First-principles data

compound; space group; system; functional; result
tetragonal TaZnAl; P4/nmm, tetragonal; -; sX-LDA; density of states within about 0.2 eV of the Fermi energy 0.416 states/eV per atom
rhombohedral Y2CrN; R-3m, rhombohedral; -1.5% biaxial strain in the (0001) plane; MS-B86bl; "density of states within about 0.2 eV of the Fermi energy 0.619 states/eV per atom; mean Fermi speed 2.783 10⁵ m/s; degree of spin polarisation around EF 7.53 %; maximum atom-resolved spin moment 3.889 μB; E(ε) − E(0) 5.180 meV per atom; average in-plane stress (σxx + σyy)/2 (tensile > 0) -2.721 GPa"
rhombohedral NbMoCN; R3m, rhombohedral; at 5 GPa; DFT (LDA); "density of states within about 0.2 eV of the Fermi energy 0.421 states/eV per atom; mean Fermi speed 5.099 10⁵ m/s"
cubic Pd2Si; Fm-3m, cubic; -; DFT (LDA); "density of states within about 0.2 eV of the Fermi energy 0.580 states/eV per atom; mean Fermi speed 5.593 10⁵ m/s"
rhombohedral SrGa3; R-3m, rhombohedral; -; BEEF-vdW; "density of states within about 0.2 eV of the Fermi energy 0.362 states/eV per atom; mean Fermi speed 7.475 10⁵ m/s"
monoclinic Ca2Au3Ga; Cm, monoclinic; -; BEEF-vdW; density of states within about 0.2 eV of the Fermi energy 0.553 states/eV per atom
Co3PtN; Pm-3m; +2% biaxial strain in the (001) plane; DFT-PBEsol; "density of states within about 0.2 eV of the Fermi energy 1.049 states/eV per atom; degree of spin polarisation around EF -67.32 %; maximum atom-resolved spin moment 1.542 μB; E(ε) − E(0) 12.46 meV per atom; average in-plane stress (σxx + σyy)/2 (tensile > 0) 9.017 GPa"
trigonal HfSnS2Te2; P3m1, trigonal; +3% uniaxial strain along [11-20]; HISS; density of states within about 0.2 eV of the Fermi energy 0.081 states/eV per atom
tetragonal Ta3WMo2; P4/mmm, tetragonal; -; DFT-r2SCAN; "density of states within about 0.2 eV of the Fermi energy 0.716 states/eV per atom; direction-averaged ωp 7.683 eV; in-plane Drude plasma frequency 7.933 eV; intraband plasma frequency ωp (E ∥ c) 7.156 eV; orientation-averaged ρλ product 7.093 10⁻¹⁶ Ω m²; basal-plane resistivity scaling figure of merit (ρ0λ) 6.686 10⁻¹⁶ Ω m²"
PdGe; P213; at 5 GPa; DFT-PBEsol; density of states within about 0.2 eV of the Fermi energy 0.329 states/eV per atom
hexagonal Ag2Zn4AlSi; P-6m2, hexagonal; -; LDA (VWN); density of states within about 0.2 eV of the Fermi energy 0.307 states/eV per atom
Ru2Pt; R32; -; DFT-HSE06; density of states within about 0.2 eV of the Fermi energy 0.766 states/eV per atom